First-principles data

At the r2SCAN meta-GGA level, the (001) surface of Y3Ge2Si2 (C2/m) (6.7 Å film) shows a surface energy of 1.0 J/m2.
According to r2SCAN meta-GGA, neutral C_{N} in Hf3TiC2N2 (P4/mmm) (supercell of 32 atoms) has a density of states within about 0.4 eV of the Fermi level of 0.236 states/eV per atom.
According to DFT (PBEsol), Te substituting for Cu (site 2 of 2) in Cu3SbSe4 (I-42m) (1 in 12) has a density of states within about 0.4 eV of the Fermi level of 0.461 states/eV per atom.
At the DFT-LDA level, a (100) slab of Ag3AsS4 (Pmn21) (15.5 Å slab) shows an ionization energy of 6.0 eV.
According to revTPSS, neutral V_{Si} (8-fold site) in C49 TiSi2 (Cmcm) (supercell of 30 atoms) has a density of states within about 0.4 eV of the Fermi level of 0.329 states/eV per atom.
At the DFT (PBEsol) level, a neutral F interstitial in AgTeF6 (Fm-3m) (32-atom cell) shows a density of states within about 0.4 eV of the Fermi level of 0.376 states/eV per atom.
According to HSE06 hybrid DFT, a (110) slab of VPd2Cu (P4/mmm) (7.7 Å slab) has a density of states within about 0.2 eV of the Fermi level of 0.474 states/eV per atom.
At the HSE06 hybrid DFT level, neutral V_{Al} in Hf6RuAl2 (P-62m) (supercell of 27 atoms) shows a density of states within about 0.4 eV of the Fermi level of 0.742 states/eV per atom.